Computed values

[r²SCAN] MgPPt (Pnma), ISPIN = 1: volume = 15.8 Å³/atom
[r²SCAN] HOSiTi3 (Cmcm): volume = 11.1 Å³/atom
[HSE] O26SeZn27 (F-43m): volume = 12.2 Å³/atom
[r²SCAN] Heusler GeMnNi2 (Fm-3m): volume = 12.0 Å³/atom
[r²SCAN] AlGeHSr (P3m1): volume = 19.4 Å³/atom
[GGA-PBEsol] Sb3Te2 (P-3m1): volume = 30.9 Å³/atom
[r²SCAN] GePd5 (C2/m): volume = 14.9 Å³/atom
[GGA-PBEsol] CaN2Nb (R-3m): volume = 11.8 Å³/atom